Simulation summary

Crystal	Space group	Functional	Result
BaAlSi	P-6m2	r2SCAN meta-GGA	formation energy -0.47 eV/atom
CaY2ThTe6	Pmc2_1	r2SCAN+rVV10	net magnetic moment 0.00 μB/atom